amorphous Si62Ca22Al16 oxynitride with 59% N by r²SCAN (remark: a learned potential made the glass) → dielectric constant κ (static) 9.948
a-Si-Ti-O (cation ratio Si:Ti = 92:8) by r²SCAN (remark: a learned potential made the glass) → dielectric constant κ (static) 4.125
a-LaYON (24.1 at.% La, 18.9 at.% Y, 42.2 at.% O and 14.8 at.% N) by r²SCAN (remark: a learned potential made the glass) → dielectric constant κ (static) 23.964
amorphous Hf81La19 oxide by r²SCAN (remark: a learned potential made the glass) → dielectric constant κ (static) 20.578
amorphous zirconium titanium yttrium oxide (Ti/(Zr+Ti+Y) = 0.22, Y/(Zr+Ti+Y) = 0.21) by r²SCAN (remark: a learned potential made the glass) → dielectric constant κ (static) 23.369
amorphous zirconium magnesium oxide (Mg/(Zr+Mg) = 0.44) by r²SCAN (remark: a learned potential made the glass) → dielectric constant κ (static) 17.884
amorphous Si20Te50S30 by r²SCAN+rVV10 (remark: a learned potential made the glass) → static dielectric constant κ 14.8
a-LaSiON (33.9 at.% La, 9 at.% Si, 33.7 at.% O and 23.4 at.% N) by r²SCAN (remark: a learned potential made the glass) → dielectric constant κ (static) 25.391
a-Te-Ge-S (34 at.% Ge and 9 at.% S, balance Te) by r²SCAN (remark: a learned potential made the glass) → dielectric constant κ (static) 24.023
HfTaO$_{x}$ glass (Hf:Ta = 91:9) by r²SCAN (remark: a learned potential made the glass) → dielectric constant κ (static) 19.704
a-SiYON (27.8 at.% Si, 11.4 at.% Y, 37.1 at.% O and 23.7 at.% N) by r²SCAN (remark: a learned potential made the glass) → dielectric constant κ (static) 10.023
a-Si$_{0.289}$B$_{0.355}$N$_{0.355}$:H (24 at.% H, density 2.616 g/cm³) by r²SCAN (remark: a learned potential made the glass) → dielectric constant κ (static) 9.648
a-B-N (46 at.% N, balance B, density 2.151 g/cm³) by r²SCAN (remark: a learned potential made the glass) → dielectric constant κ (static) 6.901
amorphous As42Ge22Se36 by r²SCAN (remark: a learned potential made the glass) → dielectric constant κ (static) 13.466
a-SiZrON (31 at.% Si, 9.8 at.% Zr, 14.2 at.% O and 45 at.% N) by r²SCAN (remark: a learned potential made the glass) → dielectric constant κ (static) 12.509
a-AlMgON (33.3 at.% Al, 11.1 at.% Mg, 44.4 at.% O and 11.1 at.% N) by r²SCAN (remark: a learned potential made the glass) → dielectric constant κ (static) 8.909
amorphous Hf55Nb40Zr5 oxide by r²SCAN (remark: a learned potential made the glass) → dielectric constant κ (static) 22.610
amorphous hafnium titanium scandium oxide (Ti/(Hf+Ti+Sc) = 0.34, Sc/(Hf+Ti+Sc) = 0.31) by r²SCAN (remark: a learned potential made the glass) → dielectric constant κ (static) 23.581
amorphous indium aluminum oxide (In$_{0.62}$Al$_{0.38}$O$_{1.5}$) by r²SCAN (remark: a learned potential made the glass) → dielectric constant κ (static) 13.693
amorphous Ta95Ba5 oxide by r²SCAN (remark: a learned potential made the glass) → dielectric constant κ (static) 18.946
amorphous aluminum boron zirconium oxide (B/(Al+B+Zr) = 0.32, Zr/(Al+B+Zr) = 0.17) by r²SCAN (remark: a learned potential made the glass) → dielectric constant κ (static) 8.730
amorphous zirconium titanium hafnium oxide (Zr$_{0.67}$Ti$_{0.17}$Hf$_{0.16}$O$_2$) by r²SCAN (remark: a learned potential made the glass) → dielectric constant κ (static) 22.292
amorphous zirconium hafnium lanthanum oxide (Hf/(Zr+Hf+La) = 0.34, La/(Zr+Hf+La) = 0.3) by r²SCAN (remark: a learned potential made the glass) → dielectric constant κ (static) 23.558
a-Se-Ge-Ga (34 at.% Ge and 21 at.% Ga, balance Se) by r²SCAN (remark: a learned potential made the glass) → dielectric constant κ (static) 17.384